DFT results

Compound & Symmetry & Case & Theory & Remark & net μ$_{spin}$ per cell [μB] & Largest local spin magnetic moment μ$_{spin}$ [μB] \\
\hline
SnTiS$_4$ & P$\bar{3}$m1, trigonal & point defect As$_{S}$ (next to 3 Ti), 6.25% As substitution & r2SCAN+D3(BJ) & doubtful: the moment doesn't fit the electron count, so bands are partly filled on this k-mesh & 0.555 & 0.137 \\
Ga$_7$FeSe$_8$ & Cm, monoclinic & intermediate pair & DFT (PBEsol) & doubtful: the moment doesn't fit the electron count, so bands are partly filled on this k-mesh & 6.886 & 2.836 \\
La$_3$YO$_6$ & Cm, monoclinic & point defect N$_{O}$ (site 5 of 6), 16.7% N substitution & DFT (PBE) & - & 1 & 0.699 \\
ordered Hf$_{0.5}$Zr$_{0.5}$S$_2$ & P$\bar{3}$m1, trigonal & point defect P$_{S}$ (site 3 of 4), 1 out of 24 & DFT (r2SCAN) & doubtful: the moment doesn't fit the electron count, so bands are partly filled on this k-mesh & 0.625 & 0.138 \\
BN & P-6m2 & neutral N vacancy (site 1 of 2), 36-atom cell & DFT (LDA) & - & 0.906 & 0.229 \\
SnSi$_5$C$_6$ & P3m1, trigonal & point defect N$_{C}$ (site 6 of 6), 16.7% N substitution & DFT (PBE) & doubtful: the moment doesn't fit the electron count, so bands are partly filled on this k-mesh & 0.880 & 0.151 \\
ordered Mg$_{0.5}$Zn$_{0.5}$Te & P$\bar{4}$m2, tetragonal & point defect Ga$_{Zn}$, 1 out of 8 & DFT (PBEsol) & doubtful: the moment doesn't fit the electron count, so bands are partly filled on this k-mesh & 0.726 & 0.156 \\
ordered In$_{0.8}$Al$_{0.2}$P & R3m, rhombohedral & point defect Ge$_{P}$ (site 1 of 5), 5% Ge substitution & DFT (PBE) & doubtful & 0.467 & 0.135 \\